Computed values

CsAsH (C2/m, #12) by SCAN => harmonic average of the effective mass of holes over crystal directions 0.572 m_e
Sn2Cd2AsSb3 (C2, #5) by DFT-LDA (remark: doubtful: it includes the strain energy of another functional's geometry) => ΔH_f 0.01 eV atom⁻¹
ZrSiC2 (P3m1, #156) by GGA-PBEsol => CBM effective mass 0.29 m_e
Pb3Ru4Mn (I4/mmm, #139) by MACE-MPA-0 (machine-learned potential) => ΔH_f 0.39 eV atom⁻¹
Pb2Cd3SnS6 (P3m1) by HSE => calculated smallest direct gap 1.073 eV, median energy of optical excitations 3.689 eV
LaCaPTe (R3m, #160) by r²SCAN => bulk modulus K 54 GPa
AlCu3Pt4 (I4/mmm, #139), +2% equibiaxial strain in (001), other strain components zero by GGA-PBEsol => N(E) within ~0.2 eV of E_F 0.398 states/eV per atom, energy difference ΔE with respect to the unstrained lattice 14.53 meV/atom, average in-plane stress (tensile positive) 8.258 GPa
C4H11NO2Te (Pmn21, #31) by r2SCAN+D3(BJ) (remark: doubtful: it relaxed to a cell whose proportions differ from the given one's by over 8%) => mean atomic volume 9.0 Å³ per atom
Cu2Ba3O5 (Immm, #71) by r²SCAN => mean atomic volume 16.2 Å³ per atom
V5Te4 (I4/m) by GGA-PBEsol => total magnetic moment per atom 0.05 Bohr magnetons per atom
NiPd2CuSn4 (C2/m), +2.4% uniaxial strain along [001] by GGA-PBEsol => calculated E_gap 0.00 eV
InPdCoHf (P4/nmm, #129) by MACE-MPA-0 (machine-learned potential) => mean atomic volume 16.5 Å³ per atom
antipolar orthorhombic ZrO2, +1.6% isotropic strain within the (001) plane by GW (G0W0@HSE06) => calculated E_gap 5.56 eV [measured: unstrained ZrO2 (phase not stated): band gap = 6.0 eV (298 K)]
Co4Mn2SiGe (P4/mmm, #123), +2% equibiaxial strain in (001), other strain components zero by r²SCAN => average nearest-neighbor distance 2.463 Å, minimum first-shell distance around Co 2.454 Å, maximum first-shell Co–neighbour separation r_max 2.891 Å
HfZr2C2 (P3m1) by r2SCAN+rVV10 => N(E) within ~0.2 eV of E_F 0.232 states/eV per atom
Tl3KI4 (Cmmm, #65) by DFT-LDA => calculated smallest direct gap 1.680 eV
Al2BiLaO6 (P4/mmm, #123) by DD-r2SCANH => calculated E_gap 4.74 eV
Al5InAs3P3 (P3m1, #156), ε_[11-20] = -1.5%, uniaxial by GFN1-xTB (tight binding) => energy difference ΔE with respect to the unstrained lattice 1.135 meV/atom, applied uniaxial stress (σ > 0 for tension) -1.134 GPa
PtZrSr2O6 (I4/m, #87) by WC => ΔH_f -2.64 eV atom⁻¹
Ga2AuRuLa (P4/nmm, #129) by MACE-MPA-0 (machine-learned potential) (remark: doubtful: it relaxed to a cell whose proportions differ from the given one's by over 8%) => mean atomic volume 20.6 Å³ per atom
Ag7Ge (Fm-3m, #225), +1% isotropic strain within the (001) plane by HSE => calculated E_gap 0.00 eV
CTe2 (Pbcn, #60) by HSE06+D3 (remark: doubtful) => CBM effective mass 0.73 m_e
Al3Sc4Ge (Pmm2, #25) by GGA-PBEsol => mean atomic volume 19.9 Å³ per atom
Tb2Ba3O5Cl2 (I4/mmm, #139) by HSE => maximum local spin moment 5.854 μ_B